otherwise H-covered Si(001)-2×1, reaction AsH3(g) → AsH2* + H* (dissociative adsorption) at neighbouring atoms of two dimers in one row (bare Si and bare Si), 2.36 nm² cell by RPBE//r²SCAN+rVV10 (remark: not checked against measurements) → adsorption energy before reaction (negative if bound) -0.34 eV, E_rxn (product vs. separated reactants) -2.27 eV
amorphous SiO2 with 4.1 OH per nm², etch step (*O)3Si(OH) + HF(g) → (*O)2SiF(OH) + *OH (HF breaking the Si-O back bond), at a site where one Si atom starts bonded to O at 1.60, O at 1.63, O at 1.64, O at 1.64 Å, 1.45 nm² cell by ωB97M-V//r²SCAN+rVV10 (remark: not checked against measurements; one patch of a glass that a learned potential made; one site of one small amorphous model; the surface is metastable, as it has a lower form) → adsorption energy before reaction (negative if bound) -0.59 eV, product energy with respect to the separated reactants -1.11 eV, reaction energy relative to the separated reactants, at the most favorable site found -1.64 eV
otherwise hydrogen-terminated Ge(001) 2x1 surface, reaction Ge2H6(g) → GeH3* + GeH3* (dissociative adsorption; GeH3 goes to the Ge atom and GeH3 to the Si atom) at the two atoms of one dimer (bare Ge and bare Si), cell cross-section 2.56 nm² parallel to the surface by HSE06-D3(BJ)//r²SCAN+rVV10 with a ωB97M-V cluster correction (remark: not checked against measurements) → adsorption energy before reaction (negative if bound) -0.72 eV